Crystal & Symmetry & Theory & Mean atomic volume [Å³/atom] \\
\hline
monoclinic ZnCdOS & Cc & DFT (PBEsol) & 17.2 \\
orthorhombic WMo$_2$Cr & Imm2 & optPBE-vdW & 15.0 \\